Computed values

| Formula | Space group | System | Theory | Remark | Result | measured |
|---|---|---|---|---|---|---|
| CoNiSi3Ti | R3m, No. 160 | vanadium on the titanium site, at a (0001) biaxial strain of -1% (ordered structure's axes), site fraction 1/4 | PBE | - | lattice constant a 3.802 Å; lattice constant c 19.56 Å; mean distance from the doped site to its 10 nearest neighbours 2.573 Å; change in volume per atom -0.769 % | - |
| BAs (boron arsenide) | P-6m2, No. 187 | germanium on the arsenic site (site 1 of 2), 12.5% Ge doping | LDA | - | calculated gap between filled and empty levels 0.000 eV | - |
| HfO2 | Pca21 | (100) surface, 10.5 Å film | PBE | - | surface energy 1.18 J/m2 | - |
| Ga2SeTe | P3m1, No. 156 | - | PET-OMat-S+D3(BJ) (machine-learned potential) | - | shear modulus (Hill average) 17.94 GPa; Young's modulus (Hill average) 44.45 GPa; elastic constant C11 78.72 GPa; elastic constant C12 21.96 GPa; elastic constant C13 10.26 GPa; elastic constant C33 35.65 GPa | - |
| diamond-cubic germanium | - | (1 1 0) slab, H-passivated thin film, t = 6.0 Å | PBE | - | electron affinity 3.61 eV | - |
| MgSSe4Zn4 | R3m, No. 160 | neutral vacancy on the selenium sublattice (site 1 of 4), 30-site supercell, all Δμ = 0 relative to the elemental phases | LDA | doubtful: it includes the strain energy of another functional's geometry | defect formation energy 3.57 eV | - |
| CdI2-type hafnium disulfide | - | - | vdW-DF2 | - | calculated band gap 1.18 eV | band gap = 1.96 eV |
| Cu2Sb | P4/nmm | (001) surface, 6.1 Å film | PBE+D3(BJ) | doubtful: it includes the strain energy of another functional's geometry | surface energy 1.12 J/m2 | - |
| AsGa2P | Pmc21, No. 26 | - | LDA | - | energy of formation -0.34 eV/atom | - |
| MgP2SnS6 | C2 | sheet, 1 layer | HSE06@PBE | - | electron affinity 3.48 eV | - |
| CsICl2 | R-3m | (10-10) surface, 7.2 Å film | HSE06@PBE | - | electron affinity 3.35 eV | - |
| PtAs2 | Pa-3 | Ir substituting for Pt, 1 in 8 | PBE | doubtful | substitution energy 0.27 eV | - |